DFT results

An iodine atom occupying a sulfur lattice site in 1T-HfS₂ (+1.6% biaxial strain in the (0001) plane, 1/18 doping) was studied in DFT-LDA (remark: doubtful: it includes the strain energy of another functional's geometry), where its substitution energy equals 0.6 eV.
N substituting for C (site 4 of 4) in SnSi5C4Ge2 (P3m1) (1 in 12) was studied in DFT-LDA (remark: doubtful: it includes the strain energy of another functional's geometry), where its substitution energy equals -0.6 eV.
A boron atom occupying a carbon lattice site (site 1 of 2) in Zr₅Al₂C₃ (C2/m, monoclinic) (1/9 substitution) was studied in DFT (PBEsol), where its substitution energy equals 1.3 eV.
Within PET-OMAD-S (machine-learned potential), a germanium atom occupying an arsenic lattice site (site 1 of 5) in ordered In₀.₈Ga₀.₂As (Cm, monoclinic) (1/15 substitution) is found to have a substitution energy of 1.1 eV.
Al substituting for Sn in SnSb2Se2Te2 (R3m) (1 in 4) was studied in DFT-LDA (remark: doubtful: it includes the strain energy of another functional's geometry), where its substitution energy equals -0.1 eV.
Within SevenNet-0+D3(BJ) (machine-learned potential), a phosphorus atom occupying a sulfur lattice site (next to 3 Bi) in BiSb₃S₂Te₄ (Cm, monoclinic) (1/6 substitution) is found to have a substitution energy of 1.2 eV.
I substituting for S (next to 3 In) in InGaSSe (R3m) (1 in 8) was studied in r²SCAN+D3(BJ), where its substitution energy equals 1.6 eV.
F substituting for N in rock-salt ZrN (Fm-3m) (1 in 16) was studied in DFT (PBEsol), where its substitution energy equals 0.4 eV.
Within DFT (PBEsol), a gallium atom occupying a tin lattice site in ordered Sn₀.₁Ge₀.₁Si₀.₈ (R3m, rhombohedral) (1/4 substitution) (remark: doubtful: it includes the strain energy of another functional's geometry) is found to have a substitution energy of -0.4 eV.
A gold atom occupying a nickel lattice site in NiMg (Pm3̄m, cubic) (1/16 substitution) was studied in SevenNet-0 (machine-learned potential), where its substitution energy equals -1.0 eV.
Within MACE-MPA-0 (machine-learned potential), a gallium atom occupying a copper lattice site in CuZnSe₂ (R3m, rhombohedral) (1/7 substitution) is found to have a substitution energy of -1.6 eV.
Within PET-MAD-S 1.6 (machine-learned potential), a tin atom occupying an antimony lattice site in Ga₃SbS₄ (I4/mmm, tetragonal) (1/4 substitution) is found to have a substitution energy of -0.7 eV.
A selenium atom occupying a sulfur lattice site (site 1 of 2) in Sc₂S₃ (C2/m, monoclinic) (1/18 substitution) was studied in DFT (PBEsol), where its substitution energy equals 0.5 eV.
An aluminum atom occupying a tin lattice site (12-fold site) in Remeika phase La₃Co₄Sn₁₃ (1/26 substitution) was studied in DFT (PBE) (remark: doubtful: it includes the strain energy of another functional's geometry), where its substitution energy equals 0.3 eV.
Within PET-OMat-S (machine-learned potential), Nb substituting for Ti in a sheet of CdTiCl6 (1 in 4) is found to have a substitution energy of 1.5 eV.
Within DFT (PBE), Si substituting for Ga (site 2 of 2) in Ga3Al2As5 (Cm) (1 in 9) (remark: doubtful) is found to have a substitution energy of 1.4 eV.
Within LAK, a tantalum atom occupying a niobium lattice site in anti-NiAs-type NbN (1/18 substitution) (remark: doubtful: it includes the strain energy of another functional's geometry) is found to have a substitution energy of -0.1 eV.
A phosphorus atom occupying a sulfur lattice site in HfOS (P2₁3, cubic) (1/8 substitution) was studied in MACE-MPA-0 (machine-learned potential), where its substitution energy equals 2.3 eV.
Within DFT (PBE), a zirconium atom occupying a scandium lattice site in ordered Sc₀.₅Al₀.₅N (R3̄m, rhombohedral) (+2% biaxial strain in the (0001) plane (cubic {111}), 1 in 8 substituted) (remark: doubtful: it includes the strain energy of another functional's geometry) is found to have a substitution energy of 0.4 eV.
Within r²SCAN+rVV10, a hafnium atom occupying a titanium lattice site in D022 TiAl₃ (I4/mmm, tetragonal) (1/9 substitution) (remark: doubtful: it includes the strain energy of another functional's geometry) is found to have a substitution energy of 0.1 eV.
An iron atom occupying a nickel lattice site in double perovskite Sr₂NiMoO₆ (I4/m, tetragonal) (1/4 substitution) was studied in r2SCAN meta-GGA (remark: doubtful: it includes the strain energy of another functional's geometry), where its substitution energy equals 0.2 eV.
Within DFT-LDA, an oxygen atom occupying a nitrogen lattice site (next to 3 Ge) in ordered Ge₁.₅Si₁.₅N₄ (P6̄, hexagonal) (1/16 substitution) (remark: doubtful: it includes the strain energy of another functional's geometry) is found to have a substitution energy of -0.2 eV.
Within r2SCAN meta-GGA, Zr substituting for V in TaVC (P-3m1) (1 in 8) is found to have a substitution energy of 0.3 eV.
As substituting for P (site 7 of 8) in YTh3P8 (Pm) (1 in 16) was studied in DFT (PBEsol), where its substitution energy equals 0.1 eV.
H substituting for O (next to 3 In and 1 Zn) in CdZnIn4O8 (I-4m2) (1 in 16) was studied in revPBE (remark: doubtful: it includes the strain energy of another functional's geometry), where its substitution energy equals 3.7 eV.
Within DFT-LDA, Zn substituting for Al (3-fold site) in Al2NP (P3m1) (1 in 18) (remark: doubtful: it includes the strain energy of another functional's geometry) is found to have a substitution energy of 1.0 eV.
Within PET-OMat-S+D3(BJ) (machine-learned potential), Se substituting for As (6-fold site) in As2S3 (C2/m) (1 in 12) is found to have a substitution energy of 1.3 eV.
A copper atom occupying a zinc lattice site in NaZnSb (P4/nmm, tetragonal) (1/8 substitution) was studied in PET-OMat-S (machine-learned potential), where its substitution energy equals 0.3 eV.
Within MACE-MPA-0 (machine-learned potential), an oxygen atom occupying a phosphorus lattice site in In₆P₃SbAs₂ (P31m, trigonal) (1/9 substitution) is found to have a substitution energy of -1.1 eV.
Mo substituting for W in WS3 (Pm-3m) (1 in 8) was studied in r2SCAN meta-GGA, where its substitution energy equals 0.1 eV.
A silicon atom occupying an antimony lattice site (site 5 of 5) in BiSb₅Se₃Te₆ (P1, triclinic) (1/10 substitution) was studied in rVV10, where its substitution energy equals 1.0 eV.
Cd substituting for Al (site 3 of 4) in InAl4Sb5 (Cm) (1 in 12) was studied in PET-OMat-S (machine-learned potential), where its substitution energy equals 0.5 eV.